Task: estimate the DFT (PBE) result for Hf$_{2}$Au [I4/mmm] (+1.5% biaxial strain in the (001) plane).
Answer: a-axis lattice constant 3.295 angstrom, lattice parameter c 11.47 angstrom, calculated density 14.77 g/cc, mean nearest-neighbour distance 2.981 angstrom, shortest Au–X distance (X in the first shell) 2.981 angstrom and maximum first-shell bond length around gold 3.295 angstrom
As measured, unstrained Hf2Au (C11b, I4/mmm) has a = 3.231, c = 11.606 Å.

Task: estimate the DFT (PBEsol) result for Fe$_{2}$NiZn [P4/mmm].
Answer: calculated density 8.590 g/cc, mean nearest-neighbour distance 2.483 angstrom, a-axis lattice constant 2.509 angstrom, lattice parameter c 7.237 angstrom and mean distance between the iron site and the 14 closest atoms 2.665 angstrom

Q: What does DFT (PBEsol) give for FePtCo$_{6}$ [P4/mmm]?
A: The theoretical electronic band gap is 0.0 eV.

Task: estimate the DFT (PBEsol) result for Ni9Pt2Pd [P4/mmm].
Answer: net magnetic moment μ 0.6 μ_B/atom

Q: What does DFT (PBEsol) give for TaNbMo$_{2}$Co$_{8}$ [P3m1] (-1% uniaxial strain along [1-100]) (remark: doubtful)?
A: The net magnetic moment μ is 0.1 μ_B/atom.

Task: estimate the DFT (PBEsol) result for BaCa$_{2}$F$_{6}$ [P$\bar{3}$m1] (remark: doubtful).
Answer: m$_{h}$* (harmonic average over directions) 3.408 m_e

Task: estimate the DFT (r2SCAN) result for ZrCl [F$\bar{4}$3m].
Answer: electronic density of states at the Fermi level N(E$_{F}$) 1.671 states/eV per atom

Q: What does rVV10 give for SiS2-type BeCl$_{2}$ (-2% biaxial strain in the (100) plane)?
A: The m$_{h}$* (harmonic average over directions) is 2.834 m_e, the strain energy is 2.676 meV per atom and the direction-averaged in-plane stress σ$_{ip}$ (positive for tension) is -1.016 GPa.